Q: What does HSE06 hybrid DFT give for scandium tin hydride (ScSnH) [Cmcm]?
A: The calculated band gap is 0.00 eV.

Q: What does r2SCAN meta-GGA give for N in an interstitial position in yttrium tetraboride [P4/mbm]?
A: The binding energy of one added N atom is -0.77 eV, the volume that one added N atom takes up is 8.5 Å³ and the change of the cell's net moment with one N atom added is 0.00 μB.

Q: What does r2SCAN+rVV10 give for the (10-12) surface plane of WC-type hafnium monosulfide [P-6m2]?
A: The surface energy is 2.01 J/m².

Task: estimate the HSE06 hybrid DFT result for Ca2Sb2O5 [P21/m].
Answer: formation energy -2.16 eV per atom